DFT results

ordered SrS<sub>0.8</sub>Se<sub>0.2</sub> (C2/m) by DFT (PBEsol) -> lattice constant a 14.11 Å, lattice constant b 4.252 Å, lattice constant c 10.42 Å, density 3.939 g/cm³, mean distance to the nearest neighbour 2.983 Å, β of the conventional cell 119.5 °
Al<sub>2</sub>SnSe (I-42d) by DFT-LDA (remark: doubtful) -> hole mass (harmonic mean over directions) 0.479 m_e